Calculated properties

Within DFT-PBEsol, the (001) surface of Mg3MoN3 (Cmcm) (4.4 Å film) is found to have an EA of 2.92 eV.
Within HSE06+D3(BJ), As$_{14}$Be$_2$Te$_{19}$ (#1) (closely spaced impurity pair) is found to have a theoretical highest occupied to lowest unoccupied eigenvalue gap of 0.000 eV.